When Sr2CO4 [Pnma] is calculated with GW (G0W0 from r2SCAN), the calculated band gap is 8.4 eV.

We ran r2SCAN+rVV10 on GdSI [Pmmn] and found that its energy of formation is -2.0 eV per atom.

When O3-CrLiO2 is calculated with PBE, the energy of formation is -2.1 eV per atom.

When Al8Ni5Li6O20 [Cm] is calculated with r2SCAN+U, the density is 4.37 g/cm³ and the energy above competing phases is 67 meV/atom.

We ran r2SCAN+U on Fe3P2O8F2 [C2] and found that its largest altermagnetic splitting is 0.43 eV, its mean altermagnetic splitting is 0.072 eV and its lead of the best altermagnetic order over the best other is 5.3 meV per magnetic atom.

We ran r2SCAN+U on Fe5V3O12 [C2] and found that its net moment is 0.1 μB per atom.

We ran diffusion Monte Carlo on cohesion (with LDA's fixed nodes, against r2SCAN) on Zr3Ca7Sb2O18 [P3] and found that its correction by diffusion Monte Carlo to the cohesive energy is -0.06 eV per atom.

We ran r2SCAN on Pt5Sc2NpLu2 [Cmcm] and found that its largest atomic moment is 3.48 μB, its magnetisation is 0.00 T, its size of the spin polarisation at Fermi level is 0.0 % and its lead of parallel spins over the best other order is -9 meV per magnetic atom.

We ran PBE on NbNiP [Pnma] and found that its net moment is 0.0 μB per atom.

When KCd2BS4 [I-42m] is calculated with r2SCAN+rVV10, the volume is 21 Å³ per atom.

We ran r2SCAN on CuSi2P3 [Cc] and found that its net moment is 0.0 μB per atom.

When TiSiO4 [F-43m] is calculated with LDA, the energy of formation is -3.1 eV per atom.

When Hg5O4I2 [C2/m] is calculated with r2SCAN+D4, the net moment is 0.0 μB per atom.

When ScOCl [R-3m] is calculated with HSE06, the calculated band gap is 5.1 eV.

When Os2Ru2Cr [P63/mmc] is calculated with r2SCAN, the volume is 14 Å³ per atom.

We ran r2SCAN+U on Mn2Ba3O5 [C2/m] and found that its net moment is 0.0 μB per atom.

We ran HSE06 on LiKSO4 [I-4] and found that its calculated least direct gap is 7.49 eV, its density is 2.30 g/cm³ and its energy above competing phases is 9 meV/atom. Experimentally, LiKSO4 (P63) has a density of 2.393 g/cm³.

We ran r2SCAN on PtThGe [I41md] and found that its density is 12.51 g/cm³, its cohesive energy is 6.34 eV/atom and its states at Fermi level is 0.671 per eV per atom.

When FeScF6 [R-3] is calculated with r2SCAN+U, the density is 3.19 g/cm³.

We ran r2SCAN on KCd3InO5 [P2/m] and found that its bulk modulus is 121 GPa.

We ran r2SCAN+U on CrOF [Pnma] and found that its energy of formation is -2.6 eV per atom.

When FeGeF8 [C2/m] (transition: Néel) is calculated with r2SCAN+U fit to orders, mean field, the mean-field Néel temperature by the fit to orders is 29 K.

When GaPb2Cl7 [Cmc21] is calculated with r2SCAN+rVV10, the density is 4.33 g/cm³, the energy above competing phases is 15 meV/atom and the cohesive energy is 3.26 eV/atom.

We ran r2SCAN+U on Fe2Rb3O6 [P1] and found that its calculated band gap is 0.3 eV.